Simulation summary

With r2SCAN with HSE06's shift, we obtain for non-crystalline SnGeSbS (atomic ratio Sn:Ge:Sb:S = 13:20:20:47) (remark: a learned potential made the glass) a refractive index (1550 nm) of 3.493. Calculations on non-crystalline GeSbSe (atomic ratio Ge:Sb:Se = 35:7:58) with r2SCAN with HSE06's shift (remark: a learned potential made the glass) yield a refractive index (1550 nm) of 3.015. Calculations on amorphous Ga8Te80S12 with r2SCAN with HSE06's shift (remark: a learned potential made the glass) yield a refractive index (1550 nm) of 4.631. Calculations on non-crystalline AsSbSe (atomic ratio As:Sb:Se = 27:23:50) with r2SCAN with HSE06's shift (remark: a learned potential made the glass) yield a refractive index (1550 nm) of 3.314.